Calculated properties

Compound	Symmetry	Functional	States at the Fermi level [per eV per atom]
rhombohedral Pd3Se2	No. 155	r²SCAN	0.37
Ba2Ir3Al9	Cmcm	r²SCAN	0.27
triclinic Zr3CrMn8	No. 1	r²SCAN	0.68
monoclinic Ca8Au2Sn	No. 12	r²SCAN	0.51
orthorhombic Mg6Ni2Ag	No. 71	r²SCAN	0.41
UAl4	Imma	r²SCAN	0.33
cubic MgInGa4	No. 216	r²SCAN	0.44
monoclinic Fe2CoNi8	No. 12	r²SCAN	0.80
hexagonal HfCrSi	No. 189	r²SCAN	0.33
orthorhombic BaNiPu2N4	No. 63	r²SCAN	0.37
tetragonal Sc6ZrSn	No. 123	r²SCAN	0.88
monoclinic CrHfSe4	No. 10	r²SCAN+rVV10	0.42
SrCa2Mg	P4/mmm	r²SCAN	1.09
orthorhombic CeU3O8	No. 65	r²SCAN+U	0.088
rhombohedral La6CoRhIr2	No. 146	r²SCAN	0.48
orthorhombic Ru5PtAl6	No. 71	r²SCAN	0.64
Zr3CSe3	P21/m	r²SCAN	0.24
cubic MgInGa	No. 216	r²SCAN	0.20
Ba3InAlGe2	Imm2	r²SCAN	0.38
orthorhombic Co2NiGa2	No. 63	r²SCAN	0.47
tetragonal Hf2PdCu3	No. 99	r²SCAN	0.33
tetragonal Hf4TaFe5	No. 123	r²SCAN	0.41
tetragonal Pd7Ge2Sb	No. 139	r²SCAN	0.37
orthorhombic Co5IrPt6	No. 71	r²SCAN	0.57